Simulation summary

With transition-state theory on ωB97M-V//r²SCAN+rVV10, we obtain for dichlorobis(cyclopentadienyl)hafnium adsorbed on a full inhibitor layer of butanethiol (bound by BuSH + OH* → C4H9S* + H2O; 3.3 per nm²), less one molecule per cell, on amorphous HfO2 with 6.7 OH per nm² (1.19 nm² cell, gas at 10 Pa) (remark: not checked against measurements; one patch of a glass that a learned potential made; with estimated vibrations) a base-10 logarithm of the equilibrium fractional coverage of the intact adsorbate at 250 °C, without reactions of -5.5.
Calculations on a free-standing (100) film of 8 cation layers cut from tetragonal (P42/nmc) Hf0.5Zr0.5O2 (indexed on a 3.6 × 3.6 × 5.2 Å cell, Hf and Zr in alternate planes, with 3 × (O replaced by NH) on each face per 37 Å² cell) with r²SCAN+rVV10 (remark: not checked against measurements; it may have no barrier to the lower form; only metastable) yield a tensile (+) or compressive (−) surface stress along the cell's 5.18 Å axis of -0.08 N/m, an in-plane surface stress normal to the 5.18 Å lattice vector (positive = tensile) of 7.19 N/m and a shear surface stress along the 5.18 Å cell edge (absolute value) of 0.06 N/m.
With unimolecular rate theory on ωB97M(2)//PBE0-D3(BJ), we obtain for gaseous AlH2Cl (10 Pa in 100 Pa of N2) (remark: the same calculation in ωB97M-V missed its lab check on main-group rates) a log₁₀ of the overall single-step unimolecular decomposition rate (s⁻¹) at 100 °C of -31.1, a log₁₀ of the overall single-step unimolecular decomposition rate (s⁻¹) at 200 °C of -22.1, a log₁₀ of the overall single-step unimolecular decomposition rate (s⁻¹) at 300 °C of -16.3 and a log₁₀ of the overall single-step unimolecular decomposition rate (s⁻¹) at 400 °C of -12.3.
Calculations on the reaction Si(nPr)Cl3 → Si(nPr)Cl2* + Cl* (Si(nPr)Cl3 = trichloro(propyl)silane) on amorphous Al2O3 with 7.2 OH per nm² (1.11 nm² cell, gas at 10 Pa) with transition-state theory on rev-vdW-DF2//r²SCAN+rVV10 (remark: this method missed its lab check on sticking probabilities; includes a surface proton's move; one patch of a glass that a learned potential made; the slab has a lower form; with estimated vibrations) yield a log10 of the rate constant from the adsorbed state in s⁻¹ at 250 °C of 5.5.
Calculations on an intermediate of the gas-phase ligand exchange WF6 + BH3 → WHF5 + BH2F (singlet, with both the old and the new bonds) with r²SCAN-D4//ωB97X-D3(BJ) (remark: not checked against measurements) yield a H(298 K) − ΣH(free reactants, 298 K) of -24.5 kJ mol⁻¹.
With transition-state theory on r²SCAN+rVV10, we obtain for a single Mo adatom on Ir-substituted Ta(110) (Ir in 1/4 of the top layer) (remark: not checked against measurements; the added element's arrangement is assumed; the prefactor is assumed, and may be tenfold off) a k_ex per path, adatom ↔ surface atom (T = 25 °C) of 7.4e-11 s⁻¹, a k_ex per path, adatom ↔ surface atom (T = 100 °C) of 3.1e-06 s⁻¹, a k_ex per path, adatom ↔ surface atom (T = 250 °C) of 0.56 s⁻¹ and a k_ex per path, adatom ↔ surface atom (T = 400 °C) of 470 s⁻¹.
With LDA + Kubo-Greenwood on PBEsol geometries, we obtain for randomly placed C vacancies in TiC (Fm-3m) (2.9 per 100 lattice sites, or 6% of the C sites, atoms at rest, averaged over directions) (remark: not checked against measurements) an electrical resistivity in the T → 0 limit of 173 μΩ·cm and a ρ_res/c (c = defect concentration) of 60 μΩ cm per % of sites.
With PBE0-D3(BJ)//ωB97X-D3(BJ), we obtain for the appearance of H⁺ from gaseous HNiPr2 under electron impact (co-products: (CH3)2CHNHCH(CH2)CH3 + 2 e⁻) (parent molecule: diisopropylamine) a thermochemical threshold at 0 K of 17.79 eV.
With TASK on r²SCAN geometries, we obtain for the 4H polytype of SiC (P6₃mc) with nitrogen substituted for 2.78% of its carbon atoms (1.3×10²¹ dopants per cm³) (periodic array of neutral dopants, site beside 4 Si (hexagonal), at the undoped r2SCAN lattice, site symmetry 3m, no spin-orbit coupling) (remark: not checked against measurements; another form is close in energy, and other methods may prefer it) a number of delocalised electrons contributed per dopant of 1.
With r²SCAN+rVV10, we obtain for Y in place of Hf paired with a vacancy of O at the 180° domain wall on (100) in polar orthorhombic (Pca21) Hf0.5Zr0.5O2 (with the tetragonal pattern reversed and the polar layers in register, cations ordered in planes that alternate along c, charge +1, defect at (0, 0, 0) and (0.25, -0.25, -0.25) of the non-polar parent's cell, 3-fold O site, one defect per 51 Å² of wall, wall moving with oxygen crossing the cation plane) (remark: not checked against measurements) a total barrier to moving the same area of domain wall with no defect present of 0.112 eV.
Calculations on a loss peak (mostly the Ge-H stretch of GeH bonded to three Ge) in the infrared difference spectrum (after less before, reacting groups only, field normal to the surface, 20 cm-1 line width) of the step GeH4(g) → GeH3* + H* (at two bonded surface atoms (bare Ge and bare Ge)) on otherwise H-covered Ge(110) (1.4 nm² cell) with r²SCAN+rVV10 (remark: not checked against measurements; this method's intensities are noisy on Si and Ge, and weak ones by twofold or more; the product may have lower forms) yield an integrated IR intensity of a single line as high as the loss peak, per cell of 11 km/mol.
Calculations on Sc replacing In at the coherent twin interface with (111) twin plane in AsIn (F-43m) (a rotation twin, charge 0) with r2SCAN (remark: not checked against measurements) yield a ΔE_seg (site adjacent to the fault plane, nearest position, negative = segregation favored) of -0.042 eV and a change in fault energy per 1% of sites, estimated for a dilute random solid solution of -0.7 mJ/m².
Calculations on the etch step F2(g) → F (on 1 Mg and 1 O) + F (on 1 Mg) (F2 breaking its F-F bond) on bare MgO(100) (1.41 nm² cell) with HSE06-D3(BJ)//r²SCAN+rVV10 yield a calculated band gap of the thin slab before the reaction step, including surface states of 4.86 eV, an E_HOMO − E_vac of the slab before reaction of -6.12 eV, a slab conduction band minimum (CBM) including surface states, relative to vacuum, before reaction of -1.26 eV and a calculated band gap of the thin slab with adsorbed products, including surface states of 2.67 eV.
With HSE06, we obtain for O vacancy in the vicinity of the a-InGa3Zn2O8/a-HfO2 interface (2.6 Å into the amorphous InGa3Zn2O8 from interface 2, at a site bonded to 1 Ga + 1 In + 1 Zn) (remark: one site in one model; one charge is only metastable; the glass itself may hold the carrier; not converged with the cell's size; a lower structure may be missing; this method missed its lab check) a thermodynamic charge-state transition energy (+2/0) measured from the valence band top of amorphous HfO2 of 2.84 eV and an energy from the +2/0 transition level up to the amorphous HfO2 CBM of 2.71 eV.
With HISS, we obtain for the S_N defect in β-N4Si3 (on the N site with 3 Si neighbours at a mean 1.73 Å, net spin 1 μB at charge 0 and 0 μB at charge -1) (remark: one charge is never the lowest (negative U)) a mass-weighted lattice relaxation ΔQ between the 0 and -1 charge states of 2.22 amu^½ Å and a largest shift in atomic position between the relaxed 0 and -1 charge states of 0.39 angstrom.
Calculations on the reaction SeO(g) + e⁻ → Se⁺(g) + O⁻(g) + e⁻ with CCSD(T)//ωB97X-D3(BJ) (remark: not checked against measurements) yield a thermochemical threshold at 0 K of 12.49 eV.
With ωB97M-V//PBE0-D3(BJ), we obtain for the gas-phase reaction Zr(N(CH3)2)4 → Zr(CH3NCH2)(N(CH3)2)2 + HN(CH3)2 (remark: this method missed its lab check on main-group barriers; the saddle lies below the separated products) an enthalpy barrier at 298 K for one step of 149.2 kJ mol⁻¹.
Calculations on gaseous i-C3F7CN⁺ (doublet, much stretched, cation of: heptafluoroisobutyronitrile) with ωB97X-D3(BJ) (remark: DFT may falsely share the charge between the ion's pieces) yield a zero-point energy correction of 1.257 eV.
With r²SCAN-D4/SMD//B3LYP-D4, we obtain for the aqueous cleavage of the Si-O bond of Si(OH)3-OB(OH)2 (a cluster model of borosilicate glass) by water (helped by H3PO4) (3 further explicit waters, etchant at 1 mol/L, associative path) (remark: this method missed its lab check) a G_rel of the product complex (25 °C, reference: infinitely separated reactants) of 15.2 kJ mol⁻¹.
Calculations on TiO2 (anatase) ((101) film at -3% biaxial strain, space group C2/m, the ideal anatase cell's axes, single domain at 0 K and fixed strain) with LDA (remark: the same calculation in r2SCAN+rVV10 missed its lab check) yield an out-of-plane dielectric constant between fields of ±1 MV/cm of 55.0, an electric-field-induced polarisation normal to the film plane at 1 MV/cm of 4.78 μC/cm2 and a dielectric energy storage density under a field of 1 MV/cm perpendicular to the film of 2.38 J/cm³.
With B3LYP-D4/C-PCM, we obtain for the aqueous cleavage of the Si-O bond of Si(OH)3-OAl(OH)3⁻ (a cluster model of a silicate of Al) by acid hydrolysis with H3O⁺ (3 further explicit waters, etchant at 1 mol/L, associative path) (remark: this method missed its lab check; the metal has fewer neighbors than in many solids, so may react far more easily than its film; the metal may hold too few waters; forms with a further bridge, which can be much lower, were left out) a ΔG at 25 °C from the lower to the upper of the two points defining the ωB97M-V barrier of 102.4 kJ mol⁻¹.
Calculations on a Si dangling bond with three C neighbors and an added O atom near the polar 4H-SiC/SiO2 interface (0.8 Å into the 4H-SiC from interface 1, the Si face, (0001), of 4H-SiC against SiO2) with HSE06 (remark: one site in one model; the site was built around H, so may be tight; a lower structure may be missing; the passivant also bonds to other atoms; not checked against measurements) yield a passivation energy E_pass vs. O2 molecules at E_F = E_v + E_g/2 of 4H-SiC (exothermic if negative) of -2.67 eV and a passivation reaction energy (negative if exothermic) from H2O, releasing H2 (Fermi level at mid-gap of 4H-SiC) of -0.05 eV.
Calculations on an O atom (bonded to 2 In and 1 Zn at 1.97 to 2.07 Å) in low-density a-InGaZnO4 model with ρ = 5.53 g·cm⁻³ (defect-free, quenched sample 8) with HSE06 on r²SCAN geometries (remark: such values missed their lab check; a learned potential made the glass) yield an oxygen-17 quadrupolar coupling C_Q of 5.31 MHz.
With r2SCAN, we obtain for manganese on an aluminum site at an I1-type (0001) stacking fault in AlN (P63mc) (charge -1) a magnetic moment of Mn at the site nearest the fault plane of 4.24 Bohr magnetons and a m_Mn away from the fault (bulk-like site) of 4.26 Bohr magnetons.
Calculations on the ligand transfer F* + Si(CH3)4 → CH3* + SiF(CH3)3, which hands CH3 to a top Zr atom (originally bonded to 6 F) on (-111) crystal plane of beta-phase ZrF4, as a surface (1.80 nm² cell) with HSE06-D3(BJ)//r²SCAN+rVV10 (remark: r2SCAN+rVV10 missed its lab check on barriers) yield a reaction barrier with respect to the adsorbed reactant of 1.98 eV, a ΔE_TS (relative to the separated reactants) of 1.43 eV, an E_TS − E_products(ads) of 1.44 eV and an overall activation energy with desorption included, taken as the largest climb from any state to a later one of 1.98 eV.
Calculations on an MFM capacitor at V = 0 (film: Pca21 Hf0.5Zr0.5O2 (001), both electrodes: Al (111)) (8 cation planes thick, ordered alloy, fcc Al strained to fit the film, abrupt single-domain model, polarization counted from cubic fluorite) with PBEsol on r²SCAN+rVV10 geometries (remark: the same calculation in HSE06 missed its lab check; the electrode is strained by up to 6.9%) yield an electron barrier height for polarization directed away from the interface of 1.24 eV, a Schottky barrier for electrons Φ_Bn (P toward the contact) of 1.26 eV, a hole injection barrier at the electrode from which the polarization points away of 2.77 eV and a hole Schottky barrier height with polarization pointing toward the interface of 2.76 eV.
With PBE0-D3(BJ)//ωB97X-D3(BJ), we obtain for the removal of one oxygen atom from an isolated WO2Cl2 molecule to leave WOCl2 (remark: not checked against measurements; a ground state's spin is unsure) a bond strength (BDE, 0 K) of 6.90 eV.
With transition-state theory on r²SCAN+rVV10, we obtain for the reaction [C6H6N]* + Ru(EtCp)2 → EtCp* + [C6H6N]Ru(EtCp) (Ru(EtCp)2 = bis(ethylcyclopentadienyl)ruthenium) at a full inhibitor layer of aniline (bound by aniline → C6H6N* + ½ H2; 4.5 per nm²) on clean TiN(100) surface (1.78 nm² cell, gas at 10 Pa) (remark: not checked against measurements; from a constrained structure, not a true saddle; with estimated vibrations) a log10 of the attempt frequency for reaction from the adsorbed state in s⁻¹ at 250 °C of 13.5 and a log10 of the rate constant from the adsorbed state in s⁻¹ at 250 °C of -51.2.
With rev-vdW-DF2, we obtain for the loss of one O atom from adsorbed RuO(C6H6) to the Ru(10-11) surface, leaving Ru(C6H6)* and O* (remark: this method puts whole depositions too far uphill) a reaction energy for separately adsorbed reactants and products of -0.27 eV.
With r2SCAN, we obtain for HfO2:Si (polar orthorhombic, Pca2_1) with Si on 6.25% of cation sites and 1.56% of O sites vacant, the vacancies uncompensated (stress-free, one quasi-random Hf30Si2O63 cell, uniform polarization reversal with the polar and spacer layers swapping roles) (remark: not checked against measurements; another path to the same state is lower) a ferroelectric switching barrier of 41.0 meV per formula unit.
With r²SCAN+rVV10, we obtain for a 2-atom Mo cluster on bare Si0.5Ge0.5(100), with buckled dimers (p(2×2)) (unreacted with the surface) (remark: this method missed its lab check; an atom lies within the surface; may include a change of the surface itself; rests on an intact structure that is metastable against reacting with the surface) an energy of the heaped or upright form less the flat-lying form of 1.06 eV.
Calculations on one added water molecule (whole or as two hydroxyls) in amorphous In-Ga-Zn oxide (In:Ga:Zn = 1:4:1) (charge 0, as a whole molecule, with O bonded to In at 2.24 Å) with r2SCAN (remark: a learned potential made the glass) yield a highest harmonic LVM wavenumber of the defect in a rigid host of 3233 1/cm and an atoms-in-molecules (AIM) charge on that oxygen atom of -1.28 e.